Simulation summary

Task: estimate the r2SCAN+rVV10 result for orthorhombic NdMnAsTe (space group Pmmn).
Answer: ρ 6.32 g/cc and E_compound − E_competing phases -1 meV per atom